GGA-PBEsol run on CoPt [P4/nmm, No. 129], (001) facet, 14.4 Å thick film finished: γ_surf = 2.02 J/m²
HSE run on Cd₂ZnS₂Te [Imm2, No. 44], (010) facet, 8.4 Å thick film finished: γ_surf = 0.33 J/m²
r²SCAN run on CaYPt₄Sn₂ [P6̄m2, No. 187], (112̄0) facet, 11.3 Å thick film finished: γ_surf = 1.17 J/m²
HSE run on SrCa₂Al [P4mm, No. 99], (110) facet, 5.4 Å thick film (remark: doubtful: it includes the strain energy of another functional's geometry) finished: γ_surf = 0.50 J/m²
HSE run on Pt₅P₂ [C2/c, No. 15], (001) facet, 11.0 Å thick film (remark: doubtful: it includes the strain energy of another functional's geometry) finished: γ_surf = 1.62 J/m²
HSE run on TaCoCuAl [P4mm, No. 99], (110) facet, 8.0 Å thick film (remark: doubtful: it includes the strain energy of another functional's geometry) finished: γ_surf = 2.03 J/m²
r2SCAN+rVV10+SOC run on SrLa4Se5 [I4/mmm], (110) surface, 12.1 Å film (remark: doubtful: it includes the strain energy of another functional's geometry) finished: γ_surf = 0.71 J/m²
r2SCAN+SOC run on Ti₂Te [I4/mmm, No. 139], (100) facet, 8.7 Å thick film (remark: doubtful: it includes the strain energy of another functional's geometry) finished: γ_surf = 1.43 J/m²